Simulation summary

At the Stillinger-Weber (force field) level, wurtzite CdS [P63mc] shows a lowest ω_opt(Γ) (< 0 if imaginary) of 96.48 cm^-1. At the DFT-HSE06 level, Ni6In2C [Fm-3m] shows a N(E) within ~0.2 eV of EF of 0.451 states/eV per atom, a Voigt–Reuss–Hill shear modulus of 42.17 GPa, a Hill-averaged Young's modulus of 116.8 GPa, a C11 of 209.6 GPa, a C12 of 147.8 GPa and a C44 of 51.90 GPa.